{"formula": "trigonal TaTiSn2C4", "sg": "P3m1, No. 156", "xc": "PET-OMat-S (machine-learned potential)", "single-crystal elastic constant C44 [GPa]": 26.30, "Poisson's ratio (Hill)": 0.343, "aggregate compressional wave velocity V_P [km/s]": 5.396, "v_t (polycrystal) [km/s]": 2.637, "Debye characteristic temperature from elastic data [K]": 356.2}
{"formula": "trigonal Ca3SeTe2", "sg": "P-3m1, No. 164", "xc": "MACE-MPA-0 (machine-learned potential)", "single-crystal elastic constant C44 [GPa]": 30.50, "Poisson's ratio (Hill)": 0.219, "aggregate compressional wave velocity V_P [km/s]": 4.244, "v_t (polycrystal) [km/s]": 2.546, "Debye characteristic temperature from elastic data [K]": 268.0}
{"formula": "tetragonal TaMoRu4Rh2", "sg": "P4/mmm, No. 123", "xc": "PET-OMat-S (machine-learned potential)", "single-crystal elastic constant C44 [GPa]": 187.8, "Poisson's ratio (Hill)": 0.292, "aggregate compressional wave velocity V_P [km/s]": 5.925, "v_t (polycrystal) [km/s]": 3.212, "Debye characteristic temperature from elastic data [K]": 437.4}
{"formula": "Er2SbSe", "sg": "R-3m", "xc": "PET-OMat-S (machine-learned potential)", "single-crystal elastic constant C44 [GPa]": 54.77, "Poisson's ratio (Hill)": 0.280, "aggregate compressional wave velocity V_P [km/s]": 3.612, "v_t (polycrystal) [km/s]": 1.997, "Debye characteristic temperature from elastic data [K]": 223.1}